Computed values

Q: What does r2SCAN + transition-state theory with r2SCAN vibrations give for Pt-Al divacancy in PtAl2 in Fm-3m (remark: this method missed its lab check on diffusion in compounds)?
A: The log10 of the defect's own diffusion coefficient in cm²/s at 300 °C is -13.2.